When In5SnSb3Te (space group P1) is calculated with HSE06 with spin-orbit coupling, the bandgap calculated using HSE06 with SOC is 0.00 eV.
When Ga3AsTeSe2 (space group Cm) is calculated with HSE06 with spin-orbit coupling, the bandgap calculated using HSE06 with SOC is 1.42 eV, the HSE06 spin splitting at the valence band maximum is 1 meV, the coefficient of the k-linear term in the valence-band-edge spin splitting calculated with HSE06 is 0.31 eV Å, the relative weight of the Rashba component in the HSE06 valence-band-edge spin texture is 71 %, the HSE06 VB-edge uniaxial spin fraction is 91 % and the HSE06 overall share of valence-band-edge spins along a single axis is 89 %.